Calculated properties

At the r²SCAN level, Ba2LaO6Sb (space group Fm-3m) (cell parameters taken from Ba2DySbO6) (remark: doubtful) shows a harmonic mean of the directional hole effective masses of 1.737 m0.